First-principles data

PdBe2 (space group Fd-3m) was studied in DFT (LDA), where its total magnetic moment per atom equals 0.00 μB per atom.
Sn$_3$Ge (space group Pmc2$_1$, #26) was studied in DFT (r2SCAN), where its total magnetic moment per atom equals 0.00 μB per atom.
Within rev-vdW-DF2, SiN$_2$S$_2$O$_8$F$_6$ (space group C2/m, #12) is found to have an enthalpy of formation of -1.52 eV per atom.
Na3AgMo4O12 (space group Im-3) was studied in DFT (r2SCAN), where its enthalpy of formation equals -2.04 eV per atom.
MoSi$_2$N$_4$ (space group P6$_3$/mmc, #194) was studied in hybrid DFT (HSE06), where its enthalpy of formation equals -1.00 eV per atom.
CsSc(SeO3)2 (space group Pnma) was studied in r²SCAN+rVV10, where its modulus of elasticity in shear equals 20 GPa and its elastic modulus (E) equals 50 GPa.
Within DFT (r2SCAN), Al$_6$Ge$_4$O$_{15}$ (space group R3, #146) is found to have a cell volume per atom of 11.0 Å3/atom.
Mo3O7F2 (space group Cmcm) was studied in DFT (r2SCAN), where its compression modulus equals 191 GPa.
Within DFT (r2SCAN), NbSe (space group R-3m, #166) is found to have a cell volume per atom of 19.8 Å3/atom.
Within r²SCAN+rVV10, RbPrSe4 (space group C2) is found to have a ρ of 4.86 g/cm^3 and an E$_{compound}$ − E$_{competing}$ phases of 43 meV atom⁻¹.
1T-ZrS$_2$ (space group P-3m1, #164) was studied in r²SCAN+rVV10, where its modulus of elasticity in shear equals 26 GPa and its elastic modulus (E) equals 63 GPa.
Within hybrid DFT (HSE06), TaAlCa$_2$N$_4$ (space group I-4, #82) is found to have an electronic dielectric constant of 4.85, a lowest zone-centre optical mode frequency of 145 cm⁻¹ and a highest Γ-point phonon frequency including LO–TO splitting of 876 cm⁻¹.
Within DFT (r2SCAN), BeLi$_2$Si$_5$ (space group P2$_1$2$_1$2$_1$, #19) is found to have a total magnetic moment per atom of 0.00 μB per atom.
Within hybrid DFT (HSE06), Mg$_3$SbAs (space group P3m1, #156) is found to have a calculated E$_g$^dir of 1.17 eV.
Within Boltzmann equation in r²SCAN+rVV10, Mn$_5$HgTl$_2$Rb$_2$Te$_8$ (space group P2$_1$2$_1$2, #18) (temperature: 300) is found to have a r2SCAN BTE mode-averaged phonon linewidth normalized by frequency at 300 K of 7.47 % and an off-diagonal fraction κ$_{OD}$/κ$_L$ at 300 K (BTE, r2SCAN) of 52.98 %.
Within DFT (r2SCAN), Ta6Mo2FeBe3 (space group P-3m1) is found to have a total magnetic moment per atom of 0.00 μB per atom.